DFT results

Calculations on the reaction ZnEt2 → ZnEt* + Et* (dissociative adsorption) on bare RuO2(110) (1.18 nm² cell) with r²SCAN+rVV10 (remark: r2SCAN+rVV10's magnetism here may be an artefact) yield a d(Zn–C) at the TS (bond cleaved) of 2.16 angstrom and a lower bound on the imaginary frequency of the transition state of 34 1/cm.